Computed values

Formula, Case, Functional, Remark, Result
non-crystalline Ga-Zn oxide of metal composition Ga:Zn = 1:5, "Zn atom (bonded to 4 O at 1.89 to 2.10 Å) (the higher in coupling of 2 such), no defects, quench #2", LAK on r²SCAN geometries, such values missed their lab check; a learned potential made the glass, quadrupole coupling C_Q of ⁶⁷Zn 26.8 MHz
amorphous phase of InGaZnO₄ (270 K/ps quench), "Zn atom (bonded to 4 O; 3.39 Å from the defect) at an O vacancy (charge +2; the missing O was bonded to 1 In, 1 Ga and 1 Zn; nearest metals Zn at 2.0 Å, In at 2.3 Å, Ga at 2.5 Å, Zn at 3.1 Å and In at 3.3 Å)", LAK on r²SCAN geometries, "such values missed their lab check; a learned potential made the glass; the sign means little, as η is near 1", quadrupole coupling C_Q of ⁶⁷Zn 34.2 MHz
amorphous 3:1:1 indium-gallium-zinc oxide, "Zn atom (bonded to 5 O at 2.01 to 2.10 Å), no defects, quench #4", r2SCAN, such values missed their lab check; a learned potential made the glass, quadrupole coupling C_Q of ⁶⁷Zn 8.6 MHz; field-gradient asymmetry η 0.23
amorphous In-Ga-Zn oxide (In:Ga:Zn = 3:1:2), "Zn atom (bonded to 4 O at 1.93 to 2.11 Å), defect-free, quenched sample 7", HSE06 on r²SCAN geometries, such values missed their lab check; a learned potential made the glass, quadrupole coupling C_Q of ⁶⁷Zn -21.0 MHz
non-crystalline In-Zn oxide of metal composition In:Zn = 1:3, "Zn atom (bonded to 4 O and 1 H; to 5 O without the defect; 1.92 Å from the defect) at interstitial H (charge -1; as H on metal; nearest metals Zn at 1.6 Å, Zn at 1.9 Å, In at 2.7 Å, Zn at 2.9 Å and Zn at 2.9 Å)", LAK on r²SCAN geometries, such values missed their lab check; a learned potential made the glass; usually not the lowest form at this charge; includes a lasting rearrangement of the glass, quadrupole coupling C_Q of ⁶⁷Zn 18.1 MHz
non-crystalline Ga-Zn oxide of metal composition Ga:Zn = 1:2, "Zn atom (bonded to 4 O; 3.30 Å from the defect) at an O vacancy holding one H (charge +1; as H on metal; the missing O was bonded to 2 Ga and 1 Zn; nearest metals Ga at 1.7 Å, Zn at 2.9 Å, Ga at 3.0 Å, Zn at 3.4 Å and Zn at 3.4 Å)", HSE06 on r²SCAN geometries, such values missed their lab check; a learned potential made the glass, quadrupole coupling C_Q of ⁶⁷Zn 37.2 MHz
amorphous 2:2:1 indium-gallium-zinc oxide, "Zn atom (bonded to 5 O; 3.69 Å from the defect) at interstitial H (charge -1; as H on metal; nearest metals Ga at 1.8 Å, Zn at 1.9 Å, In at 2.0 Å, Ga at 3.3 Å and Zn at 3.7 Å)", HSE06 on r²SCAN geometries, such values missed their lab check; a learned potential made the glass; usually not the lowest form at this charge, quadrupole coupling C_Q of ⁶⁷Zn 8.8 MHz
non-crystalline In-Zn oxide of metal composition In:Zn = 1:5, "Zn atom (bonded to 4 O at 1.92 to 1.99 Å), no defects, quench #1", r²SCAN with semicore states, such values missed their lab check; a learned potential made the glass, quadrupole coupling C_Q of ⁶⁷Zn 11.9 MHz